Task: estimate the RPBE-D3//r2SCAN+rVV10 result for BF3 adsorbed on amorphous SiO2 with 4.1 Si-CH3 per nm² (coverage 0.69 per nm², intact) (remark: not checked against measurements; one small patch, and a learned potential made the glass; at best metastable, as a reacted form is lower in r2SCAN+rVV10).
Answer: adsorption energy E_ads (negative = exothermic) -0.20 eV